Calculated properties

- BAs (space group F-43m), under a constant hydrostatic pressure of 4 GPa, in tension along [111], other stresses relaxed, stress and strain counted from the hydrostatic state: DFT-PBEsol true stress in tension at 1% strain 3.47 GPa, true stress in tension at 2.5% strain 8.44 GPa, true stress in tension at 5% strain 16.0 GPa, true stress in tension at 7.5% strain 22.3 GPa, true stress in tension at 10% strain 27.5 GPa, true stress in tension at 12.5% strain 31.3 GPa
- interstitial Ir atom in normal-density a-SiO<sub>2</sub> generated by bond switching, charge state +2, E<sub>F</sub> at midgap, averaged over the lowest-energy site of each cell: DFT-r2SCAN (remark: not checked against measurements; the glass is a bond-switching model) incorporation energy with respect to bulk Ir 7.60 eV, formation energy with μ_Ir set to the energy of an isolated Ir atom 0.49 eV
- tungsten (space group Pm-3n, no. 223), beryllium at an interstitial site (Be<sub>i</sub>): DFT-r2SCAN (remark: not checked against measurements) E<sub>sol</sub>(Be) vs. bulk Be 3.68 eV
- individual Zr atom on the (0001) surface of Ru: r²SCAN+rVV10 closest Ru separation at the energetically most favourable adsorption site 2.50 Å, height above the topmost atom of the clean surface at the most stable adsorption site 1.92 Å, Bader charge at the most stable site 1.22 e, absolute value of the Hirshfeld-projected spin moment on the adatom, most stable site 0.00 Bohr magnetons
- hexagonal lanthanum oxide, bismuth-on-lanthanum substitution (Bi<sub>La</sub>), M<sub>tot</sub> = 0 μ_B at q = 0, M<sub>tot</sub> = 1 μ_B at q = -1, metastable state at q = 0: DFT-r2SCAN (remark: one charge is never the lowest (negative U); from an extrapolated curve; such values missed their lab check) reorganisation energy λ for q = -1, starting at the q = 0 equilibrium geometry 1.30 eV, Huang–Rhys factor S for relaxation in charge state -1 from the geometry of charge state 0 53
- monolayer of SnS-type PbGeTe<sub>2</sub> whose upper sublayer holds Ge and Te and whose lower sublayer holds Pb and Te, polar initial guess, then relaxed: DFT-PBEsol (remark: not checked against measurements) calculated band-gap energy 0.99 eV
- isolated Al adatom on Ti(0001) under 3% biaxial compressive strain: DFT-PBEsol (remark: the same calculation in r2SCAN+rVV10 missed its lab check on metal adatoms; the program warned about an electronic state; the clean slab's structure differs between functionals) energy change on adsorbing an isolated atom on the surface (negative if bound) -4.104 eV
- reaction of HF with SiF<sub>3</sub>–OSiH<sub>3</sub> (model compound for SiO<sub>2</sub>) that cleaves the Si–O linkage in aqueous solution, 4 additional explicit water molecules, 1 M etchant, associative mechanism: ωB97M-V/SMD//B3LYP-D4 (remark: this method missed its lab check) gas-phase electronic term ΔE‡_gas of the Gibbs energy of activation at 25 °C -8.6 kJ/mol, solvation contribution to the Gibbs free energy of activation (implicit solvent, 25 °C) 39.7 kJ/mol, zero-point vibrational energy (ZPVE) contribution to the Gibbs energy of activation at 25 °C -3.4 kJ/mol, thermal enthalpy term ΔH‡_therm of the Gibbs energy of activation at 25 °C -0.7 kJ/mol, entropy term (-TΔS) of the free energy barrier at 25 °C -0.3 kJ/mol
- bare Mo(110), band of the C-H stretch of CH bonded to two C and Mo (one mode per cell) at the reacting site before the step C5H5* → C5H4* + H* (earlier: Cp is adsorbed alone), 1.1 nm² cell: r²SCAN+rVV10 mean bond length ⟨r⟩ of the stretching bonds 1.081 Å, k<sub>∥</sub> (Cartesian, interatomic, along the bond) 33.6 eV/Å²
- alpha-Al2O3 (space group R-3c), C on O's site next to a vacancy of O, charge -1, C1 symmetry: RPBE at r²SCAN's lattice average distance between the defect C atom and 4 neighboring Al atoms 1.878 Å
- gaseous SiMe2(NEt2), name: (diethylamido)dimethylsilicon: G0W0@ωB97X-D3(BJ)//ωB97X-D3(BJ) (remark: not checked against measurements) ionization energy of occupied level 1, counted from the highest, degenerate levels grouped 6.7 eV, ionization energy of occupied level 2, counted from the highest, degenerate levels grouped 8.5 eV, ionization energy of occupied level 3, counted from the highest, degenerate levels grouped 9.3 eV, ionization energy of occupied level 4, counted from the highest, degenerate levels grouped 10.8 eV, ionization energy of occupied level 5, counted from the highest, degenerate levels grouped 11.0 eV, ionization energy of occupied level 6, counted from the highest, degenerate levels grouped 11.5 eV
- amorphous indium gallium zinc oxide with an atomic ratio of In:Ga:Zn = 1:4:1, O atom (bonded to 1 In and 2 Ga; 2.78 Å from the defect) at an O vacancy holding two H (charge +2; as one H on metal and a hydroxyl; the missing O was bonded to 1 In, 1 Ga and 2 Zn; nearest metals Zn at 1.9 Å, Zn at 2.0 Å, Ga at 2.2 Å, In at 2.4 Å and Ga at 3.5 Å): DFT-r2SCAN (remark: not checked against measurements; a learned potential made the glass; the structure isn't a minimum in HSE06; without the cell's charged background, about 0.2 eV higher per unit of positive charge; with the core hole its sign may differ) initial-state O 1s core-level binding energy shift relative to the O average in the defect-free film 0.58 eV, ΔE<sub>B</sub>(O 1s, initial state) with respect to the same site in the defect-free cell 0.00 eV